First-principles data

formula & system & method & remark & C_Q(¹⁷O) [MHz] & quadrupolar asymmetry parameter η$_{Q}$ \\
\hline
InGaZnO$_{4}$ in a low-density amorphous state at 5.53 g/cm³ & O atom (neighbours Ga at 1.81 Å (which has 5 O), Zn at 1.93 Å (4 O), Zn at 1.96 Å (4 O); 3.48 Å from the defect) at an O vacancy holding one H (charge +1; as H on metal; the missing O was bonded to 1 Ga and 3 Zn; nearest metals Ga at 1.9 Å, Zn at 2.1 Å, Zn at 2.7 Å, Zn at 3.3 Å and Zn at 3.4 Å) & LAK on r2SCAN geometries & such values missed their lab check; a learned potential made the glass & -3.20 & 0.82 \\